Simulation summary

* C16H11ClO [P1]: TM (remark: doubtful) electron effective mass 6.11 electron masses
* triclinic C$_4$H$_{12}$Br$_6$O$_4$Ta$_2$ [P$\bar{1}$, No. 2], P = 0.5 GPa: r2SCAN+D3(BJ) (remark: doubtful: two programs disagree under rVV10) electron effective mass 7.63 electron masses
* tetragonal Na$_2$H$_4$InO$_4$I [P4/nmm, No. 129]: LDA electron effective mass 0.37 electron masses
* triclinic ZnInGaSe$_3$Te [P1, No. 1], uniaxially strained by +2.4% along [100]: PBEsol+D3(BJ) electron effective mass 0.13 electron masses
* chalcopyrite MgGeP$_2$: PBEsol+D3 electron effective mass 0.35 electron masses
* orthorhombic LiPAsN [I2$_1$2$_1$2$_1$, No. 24]: BEEF-vdW electron effective mass 0.42 electron masses
* cubic PbHg$_3$S$_4$ [P$\bar{4}$3m, No. 215]: r2SCAN electron effective mass 0.48 electron masses
* orthorhombic SrSnO$_3$ [Imma, No. 74], (100) in-plane biaxial strain of +2%, no out-of-plane cell relaxation: r2SCAN electron effective mass 0.32 electron masses